DFT results

r²SCAN+rVV10//rev-vdW-DF2 gives I–H bond scission in adsorbed HI on Ir(111) with an I precoverage of 5.8 × 10^14 cm⁻² (A = 1.03 nm²) (remark: not checked against measurements) a ΔE_rxn (species adsorbed separately) of -1.10 eV.